Simulation summary

Task: estimate the OFR2 result for a neutral Pt vacancy (site 3 of 3) in SnPt3SSe7 in P3m1 (48-atom cell).
Answer: density of states within about 0.4 eV of the Fermi level 0.293 states/eV per atom

Task: estimate the r²SCAN result for a (10-10)-oriented slab of BaGa5 (thickness ≈ 8 Å, Pt substituted for the outermost Ga) (remark: doubtful).
Answer: density of states within about 0.2 eV of the Fermi level 0.429 states/eV per atom

Q: What does SevenNet-l3i5 (machine-learned potential) give for Nb6Mo5Mn in Immm, #71?
A: The shear modulus (Hill average) is 36.15 GPa, the Young's modulus (Hill average) is 102.4 GPa, the Poisson's ratio (Hill average) is 0.416, the longitudinal speed of sound in a polycrystal is 5.279 km/s, the transverse speed of sound in a polycrystal is 1.998 km/s and the elastic Debye temperature is 264.1 K.

Q: What does HSE06 give for the (001) surface plane of V2Pd5 in C2/c, #15 (film 10.4 angstroms in thickness) (remark: doubtful)?
A: The work function is 4.3 eV.